## AgAlI4 [Cmcm]
r²SCAN+rVV10 results
density: 4.91 g/cm³
energy above competing phases: 33 meV/atom
cohesive energy: 2.70 eV/atom